Simulation summary

CsBa$_{2}$PI$_{2}$ [P$\bar{6}$m2]
functional: MACE-MPA-0 (machine-learned potential)
lowest zone-center optical phonon frequency (negative if imaginary): 19.05 cm^-1